Simulation summary

According to r2SCAN+D3(BJ)-ATM, a (100)-oriented BaI4 surface (#2) (film thickness 17.2 Å) has a valence band maximum below the vacuum level of 6.25 eV.

At the r2SCAN meta-GGA level, a (110)-oriented ordered CuS0.5Te0.5 surface (#122) (film thickness 3.9 Å) shows a surface energy per unit area of 0.40 J/m².